Calculated properties

We ran rVV10 on tetragonal NbCo$_2$Fe [P4/mmm] (remark: not the ground state) and found that its formation enthalpy is -0.06 eV/atom.